DFT results

Q: What does r²SCAN+rVV10 give for the reaction InMe3 → InMe2* + Me* (dissociative adsorption) on clean (110) surface of Mo (lateral cell area of 1.12 nm²) (remark: not checked against measurements; other bonds change too)?
A: The energy of the product relative to the separated reactants is -4.39 eV.

Q: What does optB88-vdW//rev-vdW-DF2 give for detachment of C2H4 from surface-bound Ru(C2H4), with both C2H4 and Ru staying adsorbed, on Ru(10-15) (remark: this method puts whole depositions too far uphill)?
A: The ΔE_rxn (species adsorbed separately) is -0.10 eV.